Simulation summary

tetragonal MgCoGe [P4/nmm, #129]
functional: HSE06
D(E) averaged from about 0.2 eV below to about 0.2 eV above E_F: 0.300 states/eV per atom
polycrystalline shear modulus in the Voigt-Reuss-Hill approximation: 47.49 GPa
polycrystalline Young's modulus (Hill): 123.2 GPa
c11: 198.6 GPa
c12: 59.63 GPa
c13: 57.99 GPa

rhombohedral GeSb6S10 [R-3m, #166], at 1.5 GPa
functional: r2SCAN+rVV10
relative change in volume ΔV/V_0: -3.516 %

rhombohedral AcCd2BiO6 [R3, #146], -3.6% biaxial strain in the (0001) plane, other dimensions held
functional: MACE-MPA-0 (machine-learned potential)
energy difference ΔE with respect to the unstrained lattice: 37.34 meV atom⁻¹
average in-plane stress (tensile positive): -11.31 GPa

monoclinic Pb7STe6 [C2/m, #12], -0.5% biaxial strain in the (001) plane
functional: GFN1-xTB (tight binding)
energy difference ΔE with respect to the unstrained lattice: 0.581 meV atom⁻¹
average in-plane stress (tensile positive): -0.648 GPa

monoclinic Ta6W [C2/m, #12]
functional: r2SCAN
D(E) averaged from about 0.2 eV below to about 0.2 eV above E_F: 1.090 states/eV per atom

cubic FeCu7 [Fm-3m, #225]
functional: HSE06
remark: not the ground state
formation enthalpy: 0.1 eV per atom

orthorhombic AlTi2C [Cmmm, #65]
functional: RPA@r2SCAN
formation enthalpy: -0.2 eV per atom

Sr8InN4 [R-3m]
functional: SCAN
calculated energy band gap: 0.0 eV

hexagonal Bi2CuAgO4 [P-6m2, #187], on the lattice of Y2CuAgO4
functional: EV93
electron effective mass m*: 0.43 mₑ

C2H7NS [Cc], at 4.5 GPa
functional: HSE06+D3
calculated min. direct gap: 5.477 eV
reciprocal of the direction-averaged inverse hole effective mass: 1.101 mₑ

monoclinic C7H3IN4 [P2_1, #4]
functional: r2SCAN+D3(BJ)
remark: doubtful
electron effective mass m*: 9.02 mₑ

orthorhombic PbCu2O3 [Cmmm, #65]
functional: PBEsol
formation enthalpy: -0.7 eV per atom